Calculated properties

compound  symmetry  theory  remark  E_f [eV/atom]
Ca3PF3  P21/m, no. 11  BLYP  doubtful: it includes the strain energy of another functional's geometry  -3.01